ScNi2Pt9CuZn3 (space group Pmmm), (011) surface plane; r2SCAN; E_surf 1.68 J m-2
CaRh3As2 (space group C2/m); r2SCAN; ρ_calc 8.21 g/cc; energy relative to competing phases 21 meV/atom; cohesive energy Ec 4.84 eV per atom; DOS at the Fermi level 0.38 per eV per atom
Ba7Zr(BO3)6 (space group R-3); r2SCAN+rVV10; net magnetization 0.00 Bohr magnetons per atom
Al2SbAs (space group Pmc21); r2SCAN+rVV10; E_form -0.39 eV per atom
GaSb3O6(PO4)2 (space group R-3m); r2SCAN+rVV10; net magnetization 0.00 Bohr magnetons per atom
CaBe2N2 (space group I4/mcm), (001) surface plane; r2SCAN; IP 2.02 eV
Zn24Cr7UN32 (space group Cm); r2SCAN; mean atomic volume 11.5 A^3/atom
LiGeTa2O6 (space group R3m); r2SCAN; E_form -2.42 eV per atom
TlGa3As4 (space group I-42m); r2SCAN; bulk modulus B 64 GPa
SrAcS2 (space group R-3m); r2SCAN; elastic shear modulus 37 GPa; modulus of elasticity 92 GPa
La2YTaO5Se2 (space group Cmcm); r2SCAN; mean atomic volume 19.1 A^3/atom
AgAl2Br8 (space group C2/m); r2SCAN+rVV10; net magnetization 0.00 Bohr magnetons per atom
Sr2Bi2O7 (space group Imma); HSE06; calculated direct band gap 1.80 eV; calculated band gap including spin-orbit coupling 1.71 eV
LaI2Cl (space group Cmcm), compare: mixture; RPBE against the same mixture; RPBE energy relative to the mixture of competing phases 5 meV/atom
B2 YPd; r2SCAN; mean atomic volume 21.4 A^3/atom
Li10Mg3Zn7N10 (space group C222), (510) surface; r2SCAN; E_surf 1.23 J m-2
Pt2Ga (space group Fm-3m), (210) surface plane; r2SCAN; work function Φ 4.98 eV
Os4TlSb12 (space group Im-3); r2SCAN; mean atomic volume 24.5 A^3/atom
Pd3Au7 (space group P-6); r2SCAN; ρ_calc 16.84 g/cc; energy relative to competing phases 27 meV/atom; cohesive energy Ec 3.70 eV per atom; DOS at the Fermi level 0.26 per eV per atom
YAsS (space group Pnma); r2SCAN; net magnetization 0.00 Bohr magnetons per atom
Mg3Sc4N6 (space group R-3m); r2SCAN; mean atomic volume 11.7 A^3/atom
orthorhombic neodymium cobaltate (space group Pnma); DD-r2SCANH (remark: 4f levels left out); difference between the lowest direct and fundamental band gaps (E_dir − Eg) in DD-r2SCANH 0.00 eV
NiPt2B (space group Pnma); r2SCAN (remark: the magnetic order is undecided); net magnetization 0.14 Bohr magnetons per atom
Cu3Ru4O12 (space group Im-3); r2SCAN+U; net magnetization 0.37 Bohr magnetons per atom
PdZr2N3 (space group P21/m), (10-2) surface; r2SCAN; E_surf 1.37 J m-2
NiCuGe2 (space group Pmma), (111) surface plane, NSP calculation; r2SCAN; work function Φ 4.53 eV
Na2La2Mn2AlO10 (space group I4/mmm); r2SCAN; bulk modulus B 143 GPa
LiRhZnSn (space group F-43m); r2SCAN; ρ_calc 8.06 g/cc; energy relative to competing phases 12 meV/atom; cohesive energy Ec 3.39 eV per atom; DOS at the Fermi level 0.35 per eV per atom
dicalcium stannide (space group Pnma); r2SCAN+rVV10; ρ_calc 3.51 g/cc; energy relative to competing phases -65 meV/atom; cohesive energy Ec 3.40 eV per atom; vs measured: density 3.47 g/cm³ (single crystal, 273 K)
ZnSc3InGa4TiO15 (space group C2); r2SCAN; total (electronic + ionic) dielectric constant 22.6
Sc2Hf3N6 (space group C2/m); r2SCAN; E_form -1.94 eV per atom
NaSrB2S4 (space group I4/mcm), (112) surface; r2SCAN; E_surf 0.03 J m-2